Relaxed structures from a DFT study of a Si dangling bond (backed by two Si and one O) near the interface of Al2O3 on Si(001)

They can include metastable forms and reference structures, such as a clean host or a free molecule. Learned potentials proposed many of the starting structures, and made any amorphous part.

A reaction's end (Al54FH5O94Si104), relaxed in HSE06:
258
Lattice="10.8885 0 0 0 10.8885 0 0.0498 0.3116 31.9149" pbc="T T T"
O 1.391 4.366 0.119
O 3.972 7.123 0.143
Si 0.136 5.366 0.548
Si 5.091 5.981 0.522
Si 6.053 10.428 0.529
Si 8.336 2.608 0.55
Si 10.658 0.479 0.675
Si 2.56 3.37 0.671
Si 7.768 8.777 0.676
Si 2.964 8.244 0.777
Si 6.854 1.369 1.865
Si 1.458 1.61 1.861
Si 9.512 4.196 1.892
Si 1.314 6.984 1.869
Si 6.783 7.012 1.854
Si 9.486 9.752 1.93
Si 4.116 4.419 2.017
Si 4.292 9.7 1.99
Si 2.831 0.216 3.201
Si 5.499 2.878 3.166
Si 8.174 5.627 3.183
Si 0.011 8.369 3.222
Si 0.022 2.89 3.28
Si 2.683 5.699 3.343
Si 8.19 0.18 3.378
Si 5.523 8.306 3.379
Si 4.137 1.575 4.6
Si 1.365 4.27 4.65
Si 6.84 4.25 4.562
Si 9.532 6.993 4.581
Si 1.419 9.735 4.553
Si 9.579 1.549 4.673
Si 4.09 7.004 4.689
Si 6.859 9.68 4.719
Si 0.067 0.17 5.968
Si 5.472 0.198 5.994
Si 2.755 2.906 5.973
Si 8.199 2.93 5.978
Si 5.476 5.597 5.958
Si 10.895 5.645 5.976
Si 8.224 8.319 6.026
Si 2.74 8.39 5.988
Si 1.405 1.533 7.343
Si 6.85 1.555 7.347
Si 4.121 4.258 7.328
Si 9.553 4.28 7.349
Si 1.391 7.003 7.335
Si 6.833 6.953 7.346
Si 9.601 9.704 7.338
Si 4.106 9.724 7.355
Si 2.748 0.175 8.718
Si 8.232 0.179 8.687
Si 0.028 2.896 8.692
Si 5.476 2.916 8.694
Si 2.77 5.628 8.678
Si 8.2 5.622 8.719
Si 5.476 8.34 8.692
Si 0.049 8.358 8.708
Si 4.122 1.542 10.037
Si 1.403 4.262 10.03
Si 9.565 7.011 10.05
Si 6.868 9.696 10.036
Si 9.568 1.534 10.087
Si 6.844 4.256 10.068
Si 4.131 6.969 10.067
Si 1.392 9.703 10.094
Si 5.523 0.204 11.361
Si 2.745 2.878 11.384
Si 8.174 2.882 11.437
Si 0.044 5.642 11.366
Si 5.532 5.638 11.439
Si 2.759 8.319 11.421
Si 8.211 8.347 11.436
Si 0.028 0.166 11.473
Si 4.163 4.201 12.693
Si 9.542 4.314 12.701
Si 4.187 9.71 12.668
Si 1.406 1.543 12.806
Si 6.83 1.507 12.834
Si 1.382 6.955 12.78
Si 6.905 6.987 12.85
Si 9.523 9.704 12.849
Si 2.821 5.539 14.005
Si 10.842 2.961 14.05
Si 5.53 8.441 14.097
Si 2.862 11.016 14.056
Si 5.452 2.886 14.165
Si 8.277 5.59 14.221
Si 10.881 8.296 14.161
Si 8.15 0.167 14.267
Si 4.158 6.984 15.256
Si 1.441 4.206 15.357
Si 1.45 9.688 15.356
Si 9.5 1.672 15.51
Si 6.84 4.21 15.534
Si 4.105 1.494 15.556
Si 9.603 6.958 15.675
Si 6.771 9.702 15.707
Si 0.469 0.62 16.39
Si 2.156 2.299 16.561
Si 5.701 5.92 16.642
Si 2.679 8.146 16.61
Si 0.52 5.818 16.753
Si 7.962 2.733 17.043
Si 7.982 8.119 17.014
Si 5.602 0.449 17.087
O 1.569 7.034 17.129
O 6.857 6.933 17.266
O 6.976 1.389 17.501
H 0.153 0.326 17.817
H 4.925 5.37 17.769
O 3.595 8.708 17.8
O 2.173 2.362 18.222
O 0.445 5.053 18.198
O 8.531 8.767 18.377
O 8.304 3.343 18.472
O 5.201 0.385 18.719
Al 1.606 0.853 19.282
Al 1.046 3.628 19.25
O 1.477 10.033 19.278
Al 7.032 0.881 19.408
Al 3.733 8.252 19.456
O 8.787 0.598 19.608
O 2.479 4.662 19.626
O 5.428 7.591 19.631
O 0.339 2.047 19.68
O 5.379 4.701 19.827
Al 1.152 6.042 19.764
O 7.913 5.591 19.869
Al 8.65 9.62 19.929
O 2.242 7.47 19.995
Al 6.251 6.129 20.073
O 10.688 7.201 20.097
Al 7.659 3.757 20.153
O 6.589 2.293 20.306
O 6.913 10.15 20.294
Al 4.439 0.214 20.404
Al 0.855 8.777 20.354
O 2.891 1.049 20.5
Al 9.841 1.578 20.637
Al 3.888 4.418 20.599
O 0.24 4.675 20.561
Al 9.127 6.602 20.71
O 4.287 9.407 20.675
O 10.167 9.614 20.811
Al 6.021 8.72 20.96
O 8.081 8.085 21.077
O 9.08 3.106 21.17
O 4.131 3.014 21.633
O 6.118 6.575 21.815
O 5.247 0.719 21.902
O 10.636 0.911 22.042
O 3.41 5.477 22.035
Al 2.795 1.905 22.055
Al 5.856 2.488 22.062
O 6.938 4.035 22.05
O 1.382 9.196 22.113
Al 10.457 4.407 22.154
O 9.094 5.664 22.236
O 1.518 3.121 22.368
Al 10.648 10.018 22.518
O 6.216 9.125 22.723
Al 4.664 6.441 22.778
O 7.372 1.653 22.906
Al 8.215 8.419 22.878
Al 6.673 10.917 22.899
Al 8.335 3.1 22.969
Al 2.177 4.626 23.007
O 0.726 5.591 23.057
Al 7.225 5.551 23.102
O 10.003 8.285 23.183
O 8.353 10.193 23.236
O 2.176 0.896 23.341
O 3.991 7.947 23.258
Al 2.438 8.754 23.406
Al 0.429 1.769 23.539
O 10.08 3.137 23.453
O 5.293 2.716 23.958
O 5.487 5.539 24.012
Al 10.913 6.974 23.953
O 7.656 7.132 23.951
O 10.74 10.813 24.24
O 7.969 4.33 24.299
Al 4.99 9.166 24.267
O 2.976 4.106 24.461
O 5.745 10.813 24.486
O 1.478 7.827 24.573
Al 4.74 4.173 24.722
O 3.225 9.756 24.694
Al 9.13 10.457 24.822
Al 2.187 0.431 25.097
Al 5.101 1.411 25.084
O 1.068 2.015 25.333
O 10.279 6.131 25.364
Al 8.884 5.05 25.578
Al 7.401 7.661 25.639
O 5.714 8.282 25.645
O 3.478 1.561 25.706
O 8.569 9.015 25.68
Al 2.356 3.108 25.917
O 8.55 0.565 26.175
Al 2.009 8.404 26.201
O 7.719 6.072 26.416
O 1.476 10.192 26.431
O 4.467 4.284 26.497
O 5.897 1.996 26.552
O 1.851 4.829 26.631
O 9.866 4.207 26.804
O 3.478 7.399 26.752
Al 0.275 5.7 26.944
Al 3.399 5.663 27.088
Al 7.363 1.34 27.171
O 0.827 7.476 27.186
Al 8.264 9.726 27.336
Al 5.193 8.063 27.413
Al 4.716 2.789 27.703
O 7.277 8.257 27.656
Al 0.447 10.879 27.719
O 2.79 2.806 27.85
O 9.979 9.706 27.92
Al 9.655 2.968 27.981
Al 7.613 6.552 28.139
O 7.949 2.629 28.16
O 5.66 6.493 28.233
O 7.105 10.849 28.218
O 10.578 1.504 28.317
Al 10.636 8.1 28.443
O 4.744 9.341 28.448
O 9.451 6.833 28.465
O 4.508 1.269 28.73
O 0.507 5.178 28.707
Al 1.918 4.139 28.849
O 3.314 5.271 28.857
O 5.603 3.746 28.97
O 1.752 10.917 28.973
Al 5.522 10.705 29.09
Al 2.791 1.472 29.263
O 7.948 5.219 29.286
Al 5.001 5.369 29.42
Al 7.295 3.621 29.52
Al 9.801 5.389 29.608
O 9.827 3.492 29.678
O 1.551 2.708 29.923
O 0.477 8.499 29.905
Al 10.803 2.062 30.141
Al 1.248 9.898 30.358
O 5.734 10.952 30.858
O 0.276 0.403 31.022
H 4.311 0.863 31.002
O 3.325 0.969 31.023
O 5.535 5.662 31.021
O 7.494 3.174 31.167
O 10.209 6.025 31.171
H 8.245 8.721 31.211
F 3.564 3.466 31.296
H 3.029 10.969 31.377
O 2.43 9.577 31.566
O 9.751 2.02 31.907

A reaction's end (Al54FH5O94Si104), relaxed in HSE06:
258
Lattice="10.8885 0 0 0 10.8885 0 0.0498 0.3116 31.9149" pbc="T T T"
O 1.385 4.106 0.091
O 4.007 7.041 0.093
Si 8.377 2.584 0.54
Si 0.218 5.222 0.543
Si 6.001 10.371 0.522
Si 10.652 0.422 0.643
Si 2.449 2.977 0.63
Si 5.033 5.871 0.594
Si 3.016 8.194 0.742
Si 7.703 8.69 0.663
Si 6.872 1.302 1.828
Si 1.369 6.881 1.821
Si 9.546 4.128 1.913
Si 4.022 4.189 1.927
Si 6.764 6.913 1.869
Si 9.474 9.649 1.86
Si 1.35 1.452 2.01
Si 4.298 9.616 2.017
Si 5.492 2.772 3.15
Si 2.817 0.084 3.25
Si 8.171 5.538 3.189
Si 0.014 8.262 3.159
Si 8.2 0.09 3.334
Si 2.675 5.549 3.295
Si 10.863 2.809 3.356
Si 5.517 8.213 3.4
Si 4.133 1.482 4.603
Si 6.821 4.155 4.553
Si 9.534 6.918 4.564
Si 1.394 9.606 4.558
Si 9.539 1.441 4.699
Si 1.356 4.189 4.669
Si 4.079 6.87 4.66
Si 6.87 9.601 4.705
Si 0.058 0.072 5.97
Si 5.472 0.108 5.99
Si 2.756 2.823 5.977
Si 8.166 2.836 5.987
Si 5.474 5.507 5.958
Si 10.884 5.572 5.979
Si 8.231 8.245 6.018
Si 2.728 8.262 5.973
Si 1.398 1.449 7.337
Si 4.116 4.178 7.334
Si 9.535 4.198 7.34
Si 1.377 6.917 7.349
Si 6.831 6.879 7.334
Si 4.095 9.624 7.332
Si 9.593 9.624 7.35
Si 6.826 1.471 7.362
Si 2.745 0.09 8.705
Si 8.223 0.105 8.693
Si 0.019 2.82 8.683
Si 5.463 2.84 8.706
Si 2.764 5.549 8.685
Si 8.193 5.549 8.714
Si 0.044 8.285 8.718
Si 5.471 8.263 8.684
Si 4.107 1.466 10.037
Si 1.39 4.189 10.029
Si 6.854 9.627 10.037
Si 9.559 1.469 10.087
Si 6.834 4.191 10.07
Si 4.123 6.902 10.066
Si 9.554 6.942 10.052
Si 1.385 9.637 10.097
Si 5.515 0.141 11.364
Si 2.733 2.811 11.383
Si 8.169 2.825 11.439
Si 0.038 5.579 11.367
Si 5.526 5.58 11.442
Si 2.756 8.26 11.422
Si 8.202 8.287 11.436
Si 0.022 10.996 11.475
Si 4.15 4.145 12.689
Si 9.533 4.261 12.705
Si 4.177 9.655 12.674
Si 1.395 1.489 12.812
Si 6.822 1.454 12.835
Si 1.374 6.901 12.781
Si 9.511 9.652 12.849
Si 6.895 6.937 12.854
Si 2.817 5.491 14.007
Si 10.835 2.916 14.056
Si 5.524 8.397 14.104
Si 2.854 10.968 14.06
Si 5.443 2.84 14.161
Si 8.273 5.549 14.222
Si 10.873 8.251 14.162
Si 8.145 11.012 14.272
Si 4.148 6.942 15.261
Si 1.429 4.171 15.361
Si 1.434 9.651 15.36
Si 9.492 1.635 15.519
Si 6.827 4.177 15.524
Si 4.094 1.456 15.556
Si 9.592 6.924 15.682
Si 6.761 9.669 15.716
Si 0.461 0.586 16.405
Si 2.149 2.268 16.565
Si 5.698 5.886 16.644
Si 2.671 8.116 16.609
Si 0.513 5.791 16.759
Si 7.952 2.719 17.038
Si 7.973 8.093 17.025
Si 5.594 0.428 17.093
O 1.565 7.003 17.144
O 6.852 6.898 17.277
O 6.968 1.374 17.504
H 0.148 0.3 17.833
H 4.926 5.329 17.77
O 3.59 8.697 17.787
O 2.18 2.353 18.226
O 0.436 5.037 18.21
O 8.522 8.754 18.386
O 8.276 3.351 18.462
O 5.187 0.391 18.724
Al 1.619 0.861 19.294
Al 1.066 3.63 19.255
O 1.511 10.039 19.282
Al 7.027 0.902 19.408
Al 3.733 8.276 19.452
O 8.785 0.622 19.608
O 2.501 4.673 19.609
O 5.434 7.624 19.612
O 0.349 2.055 19.691
O 5.402 4.72 19.839
Al 1.164 6.05 19.759
O 7.919 5.622 19.863
Al 8.651 9.643 19.922
O 2.249 7.481 19.999
Al 7.642 3.784 20.142
Al 6.257 6.164 20.051
O 10.696 7.211 20.097
O 6.582 2.312 20.311
O 6.911 10.172 20.291
Al 4.446 0.226 20.412
Al 0.863 8.791 20.35
O 2.9 1.066 20.515
Al 9.835 1.609 20.636
Al 3.9 4.439 20.599
O 0.283 4.678 20.581
Al 9.122 6.644 20.703
O 4.29 9.419 20.686
O 10.179 9.645 20.795
Al 6.029 8.734 20.964
O 8.086 8.123 21.08
O 9.069 3.139 21.158
O 4.139 3.042 21.64
O 6.118 6.631 21.796
O 5.242 0.746 21.915
O 3.415 5.502 22.035
O 10.621 0.945 22.053
Al 2.826 1.91 22.074
Al 5.859 2.517 22.066
O 6.937 4.073 22.054
O 1.386 9.224 22.102
Al 10.449 4.458 22.153
O 9.095 5.706 22.23
O 1.55 3.124 22.414
Al 10.656 10.051 22.511
O 6.235 9.16 22.729
Al 4.663 6.486 22.76
O 7.366 1.694 22.914
Al 8.212 8.467 22.883
Al 6.676 10.953 22.916
Al 8.332 3.142 22.966
Al 2.187 4.652 23.018
O 0.734 5.619 23.055
Al 7.227 5.596 23.098
O 3.996 7.996 23.244
O 10.005 8.328 23.163
O 2.183 0.894 23.344
O 8.364 10.24 23.251
O 10.078 3.184 23.436
Al 2.436 8.79 23.399
Al 0.447 1.827 23.518
Al 10.92 7.021 23.926
O 5.287 2.755 23.976
O 5.496 5.589 23.991
O 7.667 7.171 23.956
O 7.964 4.377 24.305
Al 4.986 9.197 24.272
O 10.781 10.828 24.251
O 2.99 4.177 24.497
O 5.716 10.849 24.485
O 1.484 7.855 24.555
Al 4.768 4.23 24.729
O 3.193 9.754 24.739
Al 9.163 10.49 24.832
Al 2.134 0.452 25.109
Al 5.068 1.441 25.091
O 1.054 2.078 25.316
O 10.27 6.186 25.328
Al 8.879 5.11 25.578
Al 7.418 7.723 25.644
O 5.723 8.317 25.632
O 3.443 1.582 25.686
O 8.602 9.054 25.689
Al 2.373 3.121 25.904
O 8.511 0.602 26.152
Al 2.037 8.481 26.175
O 4.555 4.395 26.501
O 7.758 6.154 26.458
O 1.491 10.249 26.499
O 5.849 2.013 26.574
O 1.876 4.874 26.691
O 3.497 7.466 26.748
O 9.919 4.263 26.755
Al 0.288 5.789 26.879
Al 3.459 5.739 27.067
O 0.807 7.546 27.112
Al 7.347 1.393 27.158
Al 8.268 9.822 27.339
Al 5.217 8.18 27.416
O 7.251 8.367 27.636
Al 4.769 2.883 27.738
O 2.875 2.917 27.81
Al 0.519 10.906 27.844
Al 9.698 3.001 27.907
O 9.975 9.796 27.913
O 7.975 2.732 28.041
Al 7.638 6.692 28.174
O 10.562 1.524 28.331
O 5.689 6.635 28.316
O 7.099 10.945 28.25
Al 10.676 8.207 28.405
O 4.714 9.498 28.363
O 9.423 7.029 28.587
Al 1.88 4.31 28.68
O 0.47 5.356 28.654
O 3.356 5.342 28.842
O 4.523 1.439 28.899
O 5.704 3.839 28.955
O 1.909 11.154 29.031
Al 5.484 10.807 29.139
Al 2.808 1.774 29.313
O 7.959 5.344 29.3
Al 5.044 5.431 29.396
Al 7.44 3.696 29.461
O 9.791 3.577 29.591
Al 9.809 5.496 29.601
O 1.436 2.921 29.738
O 0.714 8.746 29.696
Al 10.775 2.151 30.121
Al 1.495 10.052 30.371
O 5.71 10.861 30.875
O 0.404 0.486 31.016
O 7.689 3.278 31.104
O 5.446 5.403 31.102
O 10.315 5.995 31.184
H 8.162 8.614 31.197
O 3.204 2.349 31.254
H 4.177 2.368 31.399
H 5.518 4.023 31.5
O 2.57 9.592 31.588
O 9.779 1.996 31.866
F 5.417 3.101 31.873

A reaction's end (Al54FH3O93Si104), relaxed in HSE06:
255
Lattice="10.8885 0 0 0 10.8885 0 0.0498 0.3116 31.9149" pbc="T T T"
O 1.452 4.216 0.116
O 4.015 7.099 0.134
Si 0.23 5.282 0.549
Si 5.1 5.938 0.533
Si 5.996 10.426 0.507
Si 8.361 2.584 0.553
Si 10.68 0.458 0.676
Si 3.02 8.254 0.738
Si 7.728 8.769 0.672
Si 2.556 3.19 0.774
Si 6.86 1.339 1.846
Si 1.371 6.955 1.828
Si 9.549 4.166 1.891
Si 6.792 6.98 1.859
Si 9.491 9.709 1.895
Si 1.408 1.536 1.986
Si 4.124 4.357 2.002
Si 4.3 9.68 2.011
Si 5.519 2.841 3.166
Si 8.194 5.595 3.177
Si 0.028 8.32 3.185
Si 2.835 0.153 3.251
Si 10.884 2.863 3.339
Si 2.704 5.662 3.326
Si 8.202 0.146 3.355
Si 5.532 8.275 3.386
Si 4.151 1.544 4.607
Si 6.855 4.218 4.56
Si 9.551 6.964 4.571
Si 1.414 9.672 4.565
Si 9.559 1.505 4.697
Si 1.379 4.25 4.655
Si 4.102 6.963 4.687
Si 6.877 9.65 4.713
Si 0.069 0.129 5.971
Si 5.487 0.165 5.995
Si 2.768 2.88 5.975
Si 8.192 2.896 5.993
Si 0.018 5.621 5.979
Si 5.49 5.564 5.958
Si 2.745 8.339 5.994
Si 8.241 8.29 6.02
Si 1.412 1.503 7.337
Si 4.131 4.231 7.331
Si 9.56 4.251 7.347
Si 6.846 6.926 7.341
Si 1.395 6.969 7.349
Si 4.113 9.69 7.349
Si 9.606 9.672 7.347
Si 6.847 1.524 7.361
Si 2.756 0.146 8.713
Si 8.237 0.151 8.692
Si 0.035 2.867 8.689
Si 5.477 2.888 8.703
Si 2.778 5.596 8.685
Si 8.209 5.595 8.717
Si 0.056 8.331 8.716
Si 5.485 8.311 8.688
Si 4.122 1.515 10.04
Si 1.407 4.233 10.031
Si 6.87 9.671 10.038
Si 9.574 1.51 10.088
Si 6.849 4.232 10.069
Si 4.138 6.945 10.068
Si 9.569 6.986 10.054
Si 1.398 9.68 10.096
Si 5.527 0.181 11.362
Si 2.747 2.852 11.387
Si 8.18 2.861 11.438
Si 0.05 5.617 11.366
Si 5.538 5.617 11.44
Si 2.765 8.298 11.421
Si 8.214 8.324 11.437
Si 0.033 0.144 11.474
Si 4.165 4.181 12.691
Si 9.545 4.295 12.702
Si 4.189 9.69 12.67
Si 1.407 1.523 12.811
Si 6.834 1.487 12.833
Si 1.385 6.935 12.78
Si 9.525 9.685 12.848
Si 6.907 6.969 12.852
Si 2.825 5.522 14.005
Si 10.844 2.945 14.053
Si 5.532 8.424 14.098
Si 2.864 10.997 14.056
Si 5.454 2.868 14.161
Si 8.281 5.575 14.221
Si 10.882 8.278 14.16
Si 8.154 0.15 14.268
Si 4.158 6.97 15.258
Si 1.441 4.195 15.357
Si 1.447 9.673 15.356
Si 9.501 1.659 15.514
Si 6.838 4.198 15.527
Si 4.105 1.48 15.553
Si 9.602 6.945 15.679
Si 6.773 9.688 15.708
Si 0.471 0.608 16.392
Si 2.158 2.288 16.558
Si 5.702 5.906 16.639
Si 2.677 8.135 16.609
Si 0.521 5.807 16.754
Si 7.959 2.729 17.037
Si 7.979 8.107 17.019
Si 5.603 0.438 17.083
O 1.572 7.02 17.139
O 6.857 6.917 17.273
O 6.974 1.384 17.499
H 0.161 0.319 17.821
H 4.926 5.353 17.765
O 3.591 8.709 17.795
O 2.176 2.358 18.22
O 0.442 5.045 18.202
O 8.523 8.76 18.385
O 8.287 3.346 18.466
O 5.202 0.382 18.717
Al 1.062 3.626 19.246
Al 1.611 0.854 19.279
O 1.486 10.033 19.285
Al 7.029 0.889 19.401
Al 3.729 8.263 19.453
O 8.785 0.607 19.601
O 2.496 4.666 19.607
O 5.427 7.605 19.618
O 0.346 2.05 19.683
O 5.404 4.701 19.827
Al 1.158 6.044 19.754
O 7.917 5.608 19.861
Al 8.647 9.632 19.927
O 2.243 7.474 19.996
Al 7.641 3.771 20.141
Al 6.256 6.147 20.052
O 10.689 7.201 20.095
O 6.583 2.296 20.307
O 6.91 10.164 20.302
Al 4.447 0.215 20.401
Al 0.854 8.779 20.354
O 2.901 1.056 20.492
Al 9.834 1.595 20.627
Al 3.901 4.423 20.586
O 0.272 4.672 20.57
Al 9.12 6.627 20.702
O 4.287 9.409 20.68
O 10.166 9.62 20.807
Al 6.024 8.722 20.96
O 8.076 8.103 21.079
O 9.07 3.125 21.156
O 4.137 3.027 21.633
O 6.118 6.599 21.798
O 5.236 0.729 21.91
O 10.614 0.922 22.041
O 3.414 5.489 22.017
Al 2.816 1.897 22.052
Al 5.857 2.496 22.059
O 6.935 4.049 22.051
Al 10.441 4.433 22.142
O 1.374 9.197 22.111
O 9.089 5.686 22.229
O 1.537 3.109 22.382
Al 10.643 10.027 22.517
O 6.218 9.135 22.727
Al 4.662 6.46 22.758
O 7.368 1.665 22.903
Al 8.206 8.438 22.883
Al 6.669 10.927 22.903
Al 8.33 3.115 22.962
Al 2.178 4.636 22.984
O 0.725 5.598 23.05
Al 7.227 5.569 23.096
O 9.995 8.296 23.179
O 8.35 10.209 23.25
O 2.172 0.878 23.318
O 3.987 7.961 23.253
O 10.076 3.161 23.431
Al 2.428 8.757 23.405
Al 0.434 1.8 23.502
Al 10.907 6.984 23.941
O 5.296 2.728 23.966
O 5.492 5.562 23.991
O 7.657 7.144 23.956
O 10.75 10.812 24.242
O 7.965 4.346 24.301
Al 4.981 9.173 24.27
O 2.99 4.142 24.45
O 5.729 10.821 24.486
O 1.47 7.829 24.57
Al 4.758 4.198 24.709
O 3.199 9.746 24.713
Al 9.136 10.471 24.834
Al 2.146 0.43 25.076
Al 5.083 1.417 25.083
O 1.052 2.047 25.286
O 10.273 6.14 25.351
Al 8.879 5.061 25.585
Al 7.401 7.677 25.644
O 5.712 8.289 25.639
O 3.451 1.559 25.669
O 8.562 9.035 25.694
Al 2.345 3.125 25.851
O 8.539 0.586 26.183
Al 2.006 8.433 26.192
O 7.738 6.099 26.439
O 1.45 10.216 26.442
O 4.516 4.338 26.483
O 5.874 1.999 26.565
O 1.862 4.869 26.626
O 3.475 7.429 26.749
O 9.874 4.217 26.802
Al 0.283 5.74 26.914
Al 3.428 5.698 27.065
Al 7.353 1.357 27.184
O 0.802 7.513 27.172
Al 5.198 8.111 27.415
Al 8.236 9.753 27.351
O 2.789 2.864 27.72
Al 4.748 2.858 27.692
O 7.251 8.286 27.661
Al 0.428 10.862 27.752
O 9.947 9.726 27.938
Al 9.667 2.978 27.987
O 7.958 2.646 28.167
Al 7.622 6.59 28.164
O 7.064 10.878 28.226
O 10.604 1.516 28.324
O 5.66 6.538 28.253
O 4.699 9.418 28.384
O 9.433 6.905 28.547
Al 10.647 8.138 28.469
O 0.499 5.237 28.677
O 4.455 1.349 28.795
Al 1.906 4.206 28.762
O 3.332 5.274 28.835
O 1.812 10.971 28.948
Al 2.729 1.568 28.987
O 5.622 3.781 28.959
Al 5.466 10.744 29.132
O 7.967 5.23 29.288
Al 5.011 5.397 29.417
Al 7.305 3.639 29.532
Al 9.816 5.415 29.619
O 9.881 3.513 29.673
O 1.615 2.736 29.829
O 0.574 8.618 29.856
Al 10.853 2.089 30.154
Al 1.406 9.964 30.38
O 5.718 10.885 30.851
O 0.398 0.458 31.034
O 5.522 5.59 31.034
O 7.536 3.18 31.163
O 10.316 5.989 31.174
H 8.202 8.697 31.208
F 3.502 2.815 31.528
O 2.587 9.616 31.535
O 9.779 2 31.89
